PBE run on Na2PbO2 (space group C2/c) finished: min. optical phonon freq. at Γ (imag. as negative) = -82.35 1/cm, average ε∞ = 4.201, directionally averaged long-wavelength refractive index = 2.050
PBEsol run on NbN (space group I4_1md) finished: min. optical phonon freq. at Γ (imag. as negative) = 222.8 1/cm
r2SCAN run on ordered Ge0.75Si0.25 (space group R3m) finished: min. optical phonon freq. at Γ (imag. as negative) = 74.07 1/cm
PET-MAD-S 1.6 (machine-learned potential) run on KTlCl2 (space group P-3m1) finished: min. optical phonon freq. at Γ (imag. as negative) = 43.59 1/cm
MACE-MPA-0+D3(BJ) (machine-learned potential) run on Cs2PbSe3 (space group C2/m) finished: min. optical phonon freq. at Γ (imag. as negative) = 24.77 1/cm
LDA run on Cd2PI (space group P3m1), +2% axial strain in the [11-20] direction finished: min. optical phonon freq. at Γ (imag. as negative) = 27.82 1/cm
SevenNet-l3i5 (machine-learned potential) run on YAgOS (space group P3m1) finished: min. optical phonon freq. at Γ (imag. as negative) = -88.45 1/cm
PBEsol run on B2NP (space group P3m1), +2% uniaxial strain along [0001] finished: min. optical phonon freq. at Γ (imag. as negative) = 275.6 1/cm